Calculated properties

## zirconium germanate, thin (001)-oriented layer, roughly 11 angstroms thick
HSE06@PBE results
computed band gap: 5.55 eV

## δ-WN [P-6m2]
LDA results
density of states within about 0.2 eV of the Fermi energy: 0.479 states/eV per atom
average electron speed at the Fermi level: 7.486 10⁵ m/s

## cubic C3Ge5 [P-43m]
r2SCAN results
GH: 107.9 GPa
E_VRH: 257.4 GPa
elastic modulus C11: 248.4 GPa
elastic modulus C12: 85.01 GPa
elastic modulus C44: 130.0 GPa
max. Γ phonon freq. (computed cell): 621.6 cm^-1

## palladium(111) slab, film thickness 11.4 Å
PBE results
mean nearest-neighbor separation: 2.782 Å
film thickness (nucleus to nucleus): 9.093 Å
closest atom–atom distance: 2.778 Å

## tetragonal ordered Hf0.5Ti0.5N(110) slab [P4/mmm], film thickness 8.7 Å
PBEsol results
computed band gap: 0.00 eV

## orthorhombic lead titanate [Cmm2], indium dopant on a lead site (In_Pb), +1% equibiaxial strain parallel to (110), In doping level 25%
PBE results
remark: doubtful
largest local magnetic moment (spin contribution): 0.387 Bohr magnetons

## tungsten ditelluride, scandium dopant on a tungsten site (Sc_W) in a sheet, sublattice concentration 1/12
r2SCAN+rVV10 results
largest local magnetic moment (spin contribution): 0.319 Bohr magnetons

## aluminum antimonide(110) slab, film thickness 4.4 Å
HSE06 results
VBM depth below vacuum: 5.59 eV
observed: ionisation energy 5.15 eV (single crystal, (110) face, photoelectric threshold)

## hexagonal AgBaBi [P63/mmc], rubidium dopant on a barium site (Rb_Ba), sublattice concentration 1/8
PBE+D3(BJ) results
remark: doubtful: it includes the strain energy of another functional's geometry
substitutional energy: 1.67 eV

## AuMg, (110) film, about 9 Å thick
PBEsol results
unit-cell parameter a: 3.256 Å
unit cell dimension b: 4.605 Å
mean nearest-neighbor separation: 2.784 Å
separation of the outermost nuclei along the surface normal: 6.997 Å

## orthorhombic GeO8SiSn2 [Pmmm]
r2SCAN results
volume per atom: 10.4 Å³/atom

## tetragonal BaO6SnSrTi [I-4]
MACE-MPA-0+D3(BJ) (machine-learned potential) results
formation enthalpy: -2.91 eV/atom

## HfZr2GeO8 [Pm]
PBEsol results
unit-cell parameter a: 6.322 Å
unit cell dimension b: 3.927 Å
unit cell dimension c: 9.362 Å

## NaCl-type scandium monoselenide(001) slab, film thickness 16.2 Å
PBEsol results
mean nearest-neighbor separation: 2.676 Å
film thickness (nucleus to nucleus): 14.19 Å
closest atom–atom distance: 2.613 Å

## trigonal ordered Sn0.5Ge0.5Se2 [P-3m1], gallium dopant on a tin site (Ga_Sn), sublattice concentration 1/4
MACE-MPA-0 (machine-learned potential) results
remark: doubtful: it includes the strain energy of another functional's geometry
substitutional energy: 0.29 eV

## theta-alumina
HSE06 results
computed band gap: 6.46 eV
observed: band gap 7.4 eV (θ)